Simulation summary

Q: What does r²SCAN+U give for K6Lu5VO12 [R3m]?
A: The volume is 15 Å³ per atom.

Q: What does PBEsol against the same mixture give for Ni2KSe2 [I4/mmm] (compare: mixture)?
A: The energy in PBEsol above the mixture of its competing phases is 25 meV per atom.

Q: What does DFT-HSE06 give for Na2SnS3 [Cc]?
A: The theoretical least direct gap is 2.91 eV.

Q: What does r²SCAN+rVV10 give for RbAgLa2Se4 [R3m]?
A: The magnetic moment is 0.0 μB per atom.

Q: What does DFT-r2SCAN give for VCrLiO3 [Imm2]?
A: The density is 4.88 g/cm³, the energy above competing phases is 53 meV/atom, the cohesive energy is 5.39 eV/atom and the states at Fermi level is 0.15 per eV per atom.

Task: estimate the r²SCAN+rVV10 result for potassium auride [Fm-3m].
Answer: bulk modulus 15 GPa, shear modulus 6 GPa and Young's modulus 15 GPa

Task: estimate the DFT-r2SCAN result for RuPr2NaO6 [P21/c] (remark: 4f moments left out).
Answer: magnetic moment 0.0 μB per atom

Task: estimate the DFT-PBE result for DyPtIn [P-62m].
Answer: formation energy -1.0 eV per atom